Simulation summary

r²SCAN gives a 180° domain wall on the (010) plane of Pca2_1 ZrO₂ (locally Pbca wall with reversed tetragonal pattern and polar layers in register, biaxial strain -2% across the polar axis) (remark: not checked against measurements) a domain wall energy density of -51.9 mJ/m², a rigid-wall hopping barrier for one step, O staying in its cation tetrahedron of 389.3 mJ/m² and a polarization change across the domain wall, O staying in its cation tetrahedron of 118.0 μC/cm².
ωB97M-V//ωB97X-D3(BJ) gives the HfBr₃⁺ + Br + 2e⁻ channel in electron ionization of gaseous HfBr₄ (remark: not checked against measurements) a thermodynamic threshold (T = 0 K) of 12.05 eV.
scalar-relativistic r2SCAN gives the Ar + Mn system (two neutral atoms in free space) (lowest-energy spin-unrestricted solution found) a net unpaired electron count at an internuclear distance of 1.1 Å of 3, a net unpaired electron count at an internuclear distance of 1.2 Å of 3, a net unpaired electron count at an internuclear distance of 1.3 Å of 3, a net unpaired electron count at an internuclear distance of 1.4 Å of 3, a net unpaired electron count at an internuclear distance of 1.5 Å of 3 and a net unpaired electron count at an internuclear distance of 1.6 Å of 5.
r2SCAN+rVV10 gives polar o-ZrO₂ co-doped with cation-site Ta (6.25%) and anion-site N (3.12%) (no applied stress, one SQS realization with cell contents Zr₃₀Ta₂O₆₂N₂) a mean static relative permittivity at constant strain of 25.8, an εaa(0) at fixed strain, a being the long axis of 21.7, a static dielectric constant along b at fixed strain of 27.5 and a low-frequency dielectric constant along [001], the polar axis, at constant strain of 28.4.